K₂SnSTe₂ (P3m1) by HSE06 hybrid DFT → computed band gap E_g 0.00 eV